Computed values

Compound & Symmetry & System & Method & Result \\
\hline
tetragonal Hg1 Sb4 Sn2 Zn1 & I-4 & applied [110]–[001] shear of +4.5% & GAM & energy relative to the unstrained structure 5.428 meV per atom; shear component of the stress tensor 1.050 GPa \\
2H-gallium monosulfide & - & uniaxial strain ε = +0.75% along [0001] & vdW-DF-C09 & energy relative to the unstrained structure 0.127 meV per atom; uniaxial stress (tension positive) 0.269 GPa \\
orthorhombic Cd2 S2 Se3 Zn3 & Imm2 & uniaxial [010] strain of -2.25%, laterally clamped & MACE-MPA-0 (machine-learned potential) & energy relative to the unstrained structure 3.537 meV per atom; uniaxial stress (tension positive) -2.092 GPa \\
trigonal F6 Ga1 In1 Mn1 & P312 & -3% (0001) biaxial strain & PET-OMat-S (machine-learned potential) & energy relative to the unstrained structure 8.326 meV per atom; ⟨σ∥⟩ (tension positive) -2.553 GPa \\